Simulation summary

- 4H-SiC (P63mc), interstitial C, 4H polytype, charge +1, spin 1/2, about C1 symmetry, nucleus: C with 4 Si at 1.84 to 1.89 Å, 2.79 Å from the atom with the most spin: PBEsol on HSE06 geometries ¹³C Fermi contact term a 19.3 MHz, ¹³C anisotropic hyperfine parameter b (A∥ = a + 2b) 3.78 MHz, net spin within the atom's Voronoi cell 0.038 electrons
- diamond (carbon), As substitutional (As_C), charge 0, spin 1/2, about C3v symmetry, nucleus: C with 4 C at 1.54 Å, 6.13 Å from the atom with the most spin: DD-PBE0 on HSE06 geometries (remark: the cell is far too small for this state) ¹³C Fermi contact term a 24.5 MHz, ¹³C anisotropic hyperfine parameter b (A∥ = a + 2b) 0.02 MHz, net spin within the atom's Voronoi cell 0.004 electrons